Simulation summary

Crystal	Case	Method	Remark	Adsorption energy (negative if bound) [eV]
CF2 on dried a-SiO2, free OH density 1.4 × 10¹⁴ cm⁻², with strained, exposed Si	molecular adsorption, coverage 0.69 nm⁻²	r²SCAN+rVV10	this method missed its lab check; one small patch, and a learned potential made the glass; the surface is metastable, as it has a lower form; at best metastable, as a reacted form is lower in r2SCAN+rVV10	-0.42